DFT results

Q: What does r2SCAN give for the 119Sn Mössbauer spectrum of Ba1 Sn2 [I4_1/amd, tetragonal]?
A: The isomer shift against CaSnO3 or SnO2 (Sn) is 2.19 mm/s, the quadrupole splitting (Sn) is 1.42 mm/s, the field gradient Vzz (Sn) is -15.8 ×10²¹ V/m² and the field gradient's asymmetry (Sn) is 0.72.

Q: What does r2SCAN give for Al2 Nb1 Ta2 [P4/mbm, tetragonal]?
A: The mean Bader charge (Ta) is -0.02 e and the mean Bader charge (Nb) is 0.43 e.

Q: What does HSE06 give for Co9 Te16 [P2/m, monoclinic]?
A: The calculated band gap is 0.00 eV.

Q: What does r2SCAN give for ordered Ba0.5Ca0.5MgGe [P-3m1, trigonal]?
A: The colour CIELAB (L*) is 74, the colour CIELAB (a*) is 2, the colour CIELAB (b*) is 0.00 and the colour CIELAB (C*) is 2.

Q: What does r2SCAN give for Ga3 Pt1 Zr4 [Pmm2, orthorhombic]?
A: The electrons per atom (filled shells, Ga 4p) is 2.5 and the band centre from the Fermi level (filled shells, Ga 4p) is -2.40 eV.

Q: What does r2SCAN give for Mg3 Pd2 Pt1 [P-3m1, trigonal]?
A: The states at Fermi level with spin-orbit coupling is 0.33 per eV per atom.

Task: estimate the r2SCAN result for Bi3 La2 Mg1 Rh4 [P-4m2, tetragonal].
Answer: electrons per atom (filled shells, La 5d) 2.1, band centre from the Fermi level (filled shells, La 5d) -2.34 eV, electrons per atom (filled shells, La 4f) 0.2, band centre from the Fermi level (filled shells, La 4f) -1.64 eV, electrons per atom (filled shells, Rh 4d) 8.5 and band centre from the Fermi level (filled shells, Rh 4d) -2.36 eV

Q: What does r2SCAN+U give for ZnCoIrO6 [P-31c]?
A: The nearest neighbours (Co–O) is 1.88 Å, the nearest neighbours (Ir–O) is 1.90 Å and the nearest neighbours (Zn–O) is 2.10 Å.